Computed values

Cr3FeNi12 in P4/mmm was studied in r2SCAN, where its iron site moment equals 3.20 Bohr magnetons.

Sc$_7$Au$_2$S$_2$ in #44 was studied in r2SCAN, where its average Bader volume per Sc atom equals 13.4 Å^3, its average Bader volume per Au atom equals 37.2 Å^3 and its average Bader volume per S atom equals 26.5 Å^3.

Sc$_3$CSb in #65 was studied in r2SCAN, where its first-neighbor distance r(Sc–C) equals 2.23 angstrom and its first-neighbor distance r(Sc–Sb) equals 3.13 angstrom.

Na$_2$Zn$_3$SnAs$_4$ in #8 was studied in r2SCAN, where its Zn 3d PDOS per atom integrated over occupied states equals 10, its centre of gravity of the occupied Zn 3d states with respect to the Fermi energy equals -7.35 eV, its Sn 5s PDOS per atom integrated over occupied states equals 1.3, its centre of gravity of the occupied Sn 5s states with respect to the Fermi energy equals -8.42 eV, its Sn 5p PDOS per atom integrated over occupied states equals 2.3 and its As 4s PDOS per atom integrated over occupied states equals 1.7.

Tl$_3$TmBi$_2$Te$_6$ in #12 was studied in r2SCAN+rVV10, where its effective electron mass at 11° to the [10−1] direction equals 0.12 m_e, its electron effective mass along b equals 0.56 m_e and its effective electron mass at 16° to the [101] direction equals 0.68 m_e.

Within r2SCAN+rVV10, PbGa2Br2Cl2 in C2/m is found to have a volume per atom of 30 Å^3/atom.

Within r2SCAN, Sc4TeSe3 in Pmmm is found to have an interband imaginary permittivity ε″ at 3 eV of 2.3 and an interband imaginary permittivity ε″ at 5 eV of 8.4.

Within r2SCAN, magnesium zirconate in #161 is found to have a valence-band hole effective mass within the ab plane of 6.3 m_e and a m$_h$* (∥ c) of 4.0 m_e.

Within r2SCAN, ScFe2GeC in Cmcm is found to have a Sc 3d partial density of states at the Fermi level per eV per Sc atom of 0.31, a Fe 3d partial density of states at the Fermi level per eV per Fe atom of 0.46, a Ge 4s partial density of states at the Fermi level per eV per Ge atom of 0.011, a Ge 4p partial density of states at the Fermi level per eV per Ge atom of 0.16 and a C 2p partial density of states at the Fermi level per eV per C atom of 0.13.

LaOsGeSi in #11 was studied in r2SCAN, where its absorption cross section per unit volume of a small sphere in water from 400 to 700 nm equals 12 μm²/μm³ and its absorption cross section per unit volume of a small sphere in water from 700 to 1350 nm equals 6.1 μm²/μm³.

Zr$_2$N$_2$Se in #164 was studied in r2SCAN, where its volume per atom equals 15 Å^3/atom.

Sr$_2$La$_2$MgMnO$_8$ in #12 was studied in r2SCAN+U shifted to the HSE06 gap, where its calculated absorption onset relative to the band gap equals 0.40 eV, its photon energy hν at the 10 per micron onset of direct absorption equals 3.31 eV, its direct optical absorption coefficient α at λ = 589 nm equals 0.00 per μm and its limiting efficiency of a 0.5-micrometre-thick solar cell based on the direct absorption spectrum equals 6.2 %.